Simulation summary

crystal  symmetry  method  remark  highest zone-center phonon [cm⁻¹]
ZrRuCl6  P31m  r²SCAN+rVV10  without LO-TO splitting  344